NaCl-type plutonium telluride, Y on the Pu site (YPu), 1 in 16
functional: DFT-r2SCAN
N(E) within ~0.4 eV of EF: 1.325 states/eV per atom
spin polarisation near the Fermi level: 81.91 %
total magnetization of the cell: 88.01 μB
largest single-site spin moment (m_max): 5.406 μB

KRb₂SnPbCl₈ [#2]
functional: DFT-r2SCAN
volumetric mass density: 2.537 g/cm³
mean distance to the closest neighbouring atom: 2.808 Å
a-axis length: 8.497 Å
cell length b: 8.983 Å
c: 9.265 Å
average distance from Pb to its 6 nearest neighbors: 2.924 Å

PtAg [R-3m], (10-11) surface, 4.8 Å film
functional: HSEsol
calculated Eg: 0.00 eV

Pd₃Cu₅ [#65], neutral Pd-site vacancy (VPd) (next to 10 Cu and 2 Pd), 32-atom cell
functional: vdW-DF3-opt2
N(E) within ~0.4 eV of EF: 0.486 states/eV per atom

Pd₃Ag₂Sn [#65], (0 1 0)-oriented surface, 18.4 Å film
functional: vdW-DF
N(E) within ~0.2 eV of EF: 0.269 states/eV per atom

Fe₃Co₄Ni₅ [#10], neutral Ni-site vacancy (VNi) (site 1 of 3), 24-atom cell
functional: DFT (LDA)
N(E) within ~0.4 eV of EF: 1.038 states/eV per atom
spin polarisation near the Fermi level: -36.04 %
total magnetization of the cell: 33.67 μB
largest single-site spin moment (m_max): 2.661 μB

Ca₂Ni₄PAs₃ [#21], Sn on the As site (SnAs) (4-fold site), 1 in 9
functional: DFT-r2SCAN
a-axis length: 5.760 Å
cell length b: 5.795 Å
c: 9.574 Å
⟨d⟩ from the doped site to its 4 NNs: 2.439 Å
volumetric strain based on volume per atom: 1.534 %

Ta₃WMo [#12], (1 0 0)-oriented surface, 13.1 Å film
functional: EAM (force field)
E_surf: 2.42 J m⁻²